[TASK on r2SCAN geometries] InGaZnO4 (space group R3m) doped with 3.1×10²¹ cm⁻³ W on 25% of the In sites, periodically doped crystal, Ga and Zn segregated by layer, neutral dopants, cell held at the pristine r2SCAN size and shape, no spin-orbit interaction (remark: not checked against measurements; dopant states pin the Fermi level, so the carrier count is an estimate): dopant scattering potential for electrons (rms matrix element times cell volume, between states 1.12 Å⁻¹ apart and 2.69 eV from the band edge) = 17 eV Å³
[r2SCAN] hydrogen interstitial in low-density a-InGaZnO4 with a density of 5.53 g cm⁻³, charge +1, H bonded to an O whose In neighbours lie at 2.13 and 2.13 Å, next O at 2.37 Å from the H (remark: a learned potential made the glass; this method's wavenumbers just missed their lab check): harmonic O-H stretch wavenumber = 3642 cm-1, O-H bond length = 0.972 Å, Bader charge of H = 0.60 e
[transition-state theory on r2SCAN+rVV10] native copper oxide modeled as Cu2O(100) with 5.6 bridging OH nm⁻², reaction [C2H3O2]* + Ru(EtCp)2 → EtCp* + [C2H3O2]Ru(EtCp)* (Ru(EtCp)2 = bis(ethylcyclopentadienyl)ruthenium) at a full inhibitor layer of acetic acid (bound by AcOH + OH* → C2H3O2* + H2O; 5.6 per nm²), 1.43 nm² surface unit cell, gas-phase pressure of 10 Pa (remark: not checked against measurements; a higher saddle may lie on the way; a surface atom is drawn up, over an unknown barrier; no saddle was found; the product can fall back, so it assumes a further step that takes 1 s; the products lie above the transition state; with estimated vibrations): log10 of the net rate per site in s⁻¹, ignoring competing reactions (150 °C) = -54.2, log10 of the net rate per site in s⁻¹, ignoring competing reactions (250 °C) = -46.5, log10 of the net rate per site in s⁻¹, ignoring competing reactions (350 °C) = -41.2
[PBEsol on rescaled r2SCAN geometries] Ir [Fm-3m], free-standing 1.78 nm thick (111) film, 8 atomic layers, with 7.8 H atoms/nm² adsorbed in an ordered layer on the top face, 300 K, current along [1-21] (remark: not checked against measurements): ballistic conductance per width (Fermi level shifted by -0.2 eV) = 35.2 G₀/nm, ballistic conductance per width (Fermi level shifted by -0.1 eV) = 34.6 G₀/nm, ballistic conductance per width (Fermi level shifted by +0.1 eV) = 32.8 G₀/nm, ballistic conductance per width (Fermi level shifted by +0.2 eV) = 34.6 G₀/nm